Computed values

DFT-r2SCAN predicts that BO₅RuY (space group #2) has a heat of formation of -2.4 eV/atom.
DFT-r2SCAN gives Al₂LiMn (space group #225) a heat of formation of -0.2 eV/atom.
r2SCAN+rVV10 gives Cu₃FS (space group #11) a heat of formation of -0.5 eV/atom.
r2SCAN+U predicts that Li₂NiO₂ (space group #71) has a heat of formation of -1.7 eV/atom.
r2SCAN+U gives MoNi₃O₆ (space group #146) a heat of formation of -1.5 eV/atom.
DFT-r2SCAN gives B₂Co₅Si (space group #140) a heat of formation of -0.2 eV/atom.
DFT-r2SCAN gives Co₂FeMg (space group #166) a heat of formation of 0.1 eV/atom.
DFT-PBEsol gives H₃Pr (space group #12) a heat of formation of -0.6 eV/atom.
DFT-r2SCAN predicts that CaMgBe4P4 (space group P2/m) has a heat of formation of -0.7 eV/atom.
DFT-r2SCAN gives MoN₅Ti₃ (space group #12) a heat of formation of -1.5 eV/atom.
DFT-r2SCAN gives CCrGeMn₂ (space group #63) a heat of formation of -0.1 eV/atom.
r2SCAN+rVV10 gives Re3HSe4 (space group Cmcm) a heat of formation of -0.4 eV/atom.